At the HSE06 hybrid DFT level, interstitial H near the interface of orthorhombic Hf0.5Zr0.5O2(100) on amorphous SiO2 (2.7 Å into the amorphous SiO2 from interface 2, bonded to 1 O at charge +1, bonded to 1 Si + 1 Zr at charge -1) (remark: one site in one model; one charge is only metastable; its depth differs with its charge; this method missed its lab check) shows a thermodynamic transition level (+1/0) with respect to the valence band maximum of orthorhombic Hf0.5Zr0.5O2 of 6.69 eV, a transition level below conduction band of orthorhombic Hf0.5Zr0.5O2 (+1/0) of -1.12 eV, an Et − Ev (+1/0), a-SiO2 of 7.21 eV and an Ec − E(+1/0), amorphous SiO2 of 0.26 eV.

According to TASK, an O vacancy near the interface of orthorhombic Hf0.5Zr0.5O2(100) on amorphous Al2O3 (z = 0.0 Å into a-Al2O3 (z = 0 at interface 1), bonding neighbors: 2 Al, 1 Hf, 1 Zr) (remark: one site in one model; one charge is only metastable; the glass itself may hold the carrier; the same calculation in HSE06 missed its lab check) has a thermodynamic transition level (-1/-2) with respect to the valence band maximum of orthorhombic Hf0.5Zr0.5O2 of 5.23 eV.